In2GaAl3P6 (space group C2), neutral Al-on-In antisite (site 1 of 2), 36-atom cell, from the pure elements by HSE (remark: doubtful: it includes the strain energy of another functional's geometry) => ΔEf -0.83 eV
ordered Sr₀.₂₅Ca₀.₇₅Zn₂ (space group P3m1), neutral point defect V_Zn (site 1 of 4), 36 atoms per supercell, pure elements as reference by vdW-DF3-opt1 (remark: doubtful: it includes the strain energy of another functional's geometry) => ΔEf 1.53 eV
Y₃Si (space group Pnma), neutral point defect V_Y (3-fold site), Y-rich limit, 32-atom supercell by GGA-PBEsol => ΔEf 2.15 eV
TiPtS₃Se (space group Cm), neutral point defect V_S (site 2 of 3), 36 atoms per supercell, pure elements as reference by HSE06+D3(BJ) (remark: doubtful: it includes the strain energy of another functional's geometry) => ΔEf 2.06 eV
MgSc3O (space group Pm-3m), neutral Mg-on-Sc antisite, 40-atom cell, from the pure elements by SevenNet-l3i5 (machine-learned potential) => ΔEf 0.97 eV
ordered Ge₀.₁₈₇₅Si₀.₈₁₂₅ (space group P1), neutral point defect V_Si (site 2 of 7), Si-rich limit, 32-atom supercell by HSE (remark: doubtful: it includes the strain energy of another functional's geometry) => ΔEf 3.97 eV
VFe₄Ga₃ (space group I4/mmm), neutral point defect Ga_Fe, 32 atoms per supercell, pure elements as reference by GGA-PBEsol => ΔEf 0.83 eV
In₃GaAl₄N₈ (space group Cm), neutral point defect V_N (site 2 of 8), 32 atoms per supercell, pure elements as reference by r²SCAN => ΔEf 4.18 eV